Computed values

PBEsol predicts that a vacancy on the aluminum sublattice complexed with an interstitial hydrogen atom in CuAl2 (copper dialuminide) in I4/mcm (remark: not checked against measurements) has a formation energy relative to the most stable H site in the extreme Cu-rich limit, where a native defect has zero formation energy of 0.92 eV, a formation energy relative to the most stable H site in the extreme Al-rich limit, where a native defect has zero formation energy of 1.36 eV and an E_f − E_f,min for H sites at mid-range chemical potentials of 1.14 eV.